| Formula | Space group | Case | Functional | Remark | Result | observed |
|---|---|---|---|---|---|---|
| monoclinic RbCl<sub>2</sub>F (010) | Cm | 4.6 Å thick film | HISS | - | calculated energy band gap 5.50 eV | - |
| monoclinic Al<sub>5</sub>Ni<sub>2</sub> (001) | C2/c | 16.5 Å thick film | PBEsol | - | electron work function 4.46 eV | - |
| orthorhombic TiNi<sub>6</sub>Si<sub>3</sub>Ge | Amm2 | - | MACE-MPA-0 (machine-learned potential) | - | transverse sound velocity v<sub>t</sub> of the polycrystalline aggregate 3.060 km/s; Debye characteristic temperature from elastic data 442.7 K | - |
| trigonal CrCdTlCl<sub>6</sub> | P312 | Va<sub>Cl</sub><sup>0</sup>, supercell of 27 atoms | HSE06 | - | calculated energy gap between occupied and unoccupied states 2.373 eV; net magnetic moment of the simulation cell (spin only) 10 μ_B; largest single-site spin moment (m<sub>max</sub>) 3.588 μ_B | - |
| tetragonal zirconium(IV) silicate | I4<sub>1</sub>/amd | Ag<sub>Si</sub>, site fraction 1/6 | HSE06 | doubtful: it includes the strain energy of another functional's geometry | substitutional energy 13.51 eV | - |
| alpha-titanium (10-11) | - | 6.6 Å thick film | PBEsol | - | surface energy σ 2.13 J m-2 | Ti (P63/mmc): mean surface energy 1.7 J/m² |
| Zn6Se5Te | Cm | neutral Se vacancy (site 1 of 5), 36-atom cell, from the pure elements | PBEsol | - | ΔE<sub>f</sub> 3.43 eV | - |
| hexagonal AuYSi (11-20) | P-6m2 | 4.3 Å thick film | MS1 | - | electronic density of states near the Fermi level (within about 0.2 eV) 0.810 states/eV per atom | - |
| orthorhombic strontium zirconium trioxide | Pnma | Ta<sub>Zr</sub>, site fraction 1/8 | optB88-vdW | doubtful: it includes the strain energy of another functional's geometry | substitutional energy 2.37 eV | - |
| rhombohedral PbPdF<sub>6</sub> (11-20) | R-3m | 3.7 Å thick film | PBEsol | - | ionization potential (IP) 7.90 eV | - |
| rhombohedral Mn<sub>3</sub>SiGe | R-3m | - | PBEsol | - | V/N 12.7 A^3/atom | - |
| monoclinic CaOBr | C2/m | - | mBEEF | doubtful: it includes the strain energy of another functional's geometry | formation energy -2.28 eV atom⁻¹ | - |
| monoclinic TiZr<sub>2</sub>GeO<sub>8</sub> | P2 | Bi<sub>Ge</sub>, site fraction 1/4 | SOGGA | doubtful: it includes the strain energy of another functional's geometry | substitutional energy 2.75 eV | - |
| trigonal Ga<sub>6</sub>Ti<sub>10</sub>C | P-31m | Ta<sub>Ti</sub> (site 1 of 3), x_Ta = 3.33% | HSE06 | - | electronic density of states near the Fermi level (within about 0.4 eV) 0.582 states/eV per atom | - |
| orthorhombic CdMg<sub>2</sub>S<sub>2</sub>Se | Cmc2<sub>1</sub> | - | PBEsol | - | formation energy -1.12 eV atom⁻¹ | - |
| CaBSi | P-6m2 | (11-20) surface, 8.8 Å film | LDA | - | surface energy σ 1.72 J m-2 | - |
| hexagonal Zn<sub>15</sub>Ir | P-6m2 | - | SOGGA11 | - | electronic density of states near the Fermi level (within about 0.4 eV) 0.227 states/eV per atom | - |
| Mg2SeTe | Cm | As substituting for Se (site 2 of 2), 1 in 12 | r2SCAN | - | net magnetic moment of the simulation cell (spin only) 1 μ_B; largest single-site spin moment (m<sub>max</sub>) 0.429 μ_B | - |
| rhombohedral Ni<sub>5</sub>PtCo (11-20) | R3m | 6.4 Å thick film | EAM (force field) | - | surface energy σ 2.20 J m-2 | - |
| tetragonal Co<sub>2</sub>RuTa (100) | I4/mmm | 3.7 Å thick film | LDA | - | electronic density of states near the Fermi level (within about 0.2 eV) 1.515 states/eV per atom; spin polarization near E<sub>F</sub> -29.56 %; largest single-site spin moment (m<sub>max</sub>) 0.287 μ_B | - |
| trigonal TiZrSi | P31m | Va<sub>Zr</sub><sup>0</sup>, 27-atom supercell, referenced to the pure elements | r2SCAN-L | doubtful: it includes the strain energy of another functional's geometry | ΔE<sub>f</sub> 4.39 eV | - |
| monoclinic CdPb<sub>2</sub>SeTe<sub>2</sub> (100) | C2/m | 13.0 Å thick film | LDA | - | electron affinity 3.91 eV | - |
| Mn3Co7Pt2 | Pm | Fe substituting for Co (site 2 of 4), 1 in 14 | PBEsol | doubtful | unit-cell parameter a 5.076 Å; b 3.527 Å; c-axis lattice parameter 8.014 Å; mean dopant-site bond length (CN = 12) 2.513 Å; volume change per atom 0.236 % | - |
| TaRh2 | Cmmm | - | PBEsol | - | V/N 14.7 A^3/atom | - |